compound, space group, theory, remark, result
BaSr3Te4, P4/mmm, rev-vdW-DF2, -, energy of formation -1.8 eV per atom
monoclinic TeBr3, "Cm, monoclinic", optB88-vdW, without LO-TO splitting, top optical phonon 212 cm⁻¹